Computed values

tetragonal ScGeSbTe₄ in I4̄m2, tetragonal was studied in PET-MAD-S 1.6 (machine-learned potential), where its lowest optical phonon at the zone centre (negative if imaginary) equals -117.3 cm⁻¹. Within PET-OMAD-S (machine-learned potential), SiGe in P3m1 (+0.8% biaxial strain in the (0001) plane) is found to have a lowest optical phonon at the zone centre (negative if imaginary) of 54.04 cm⁻¹.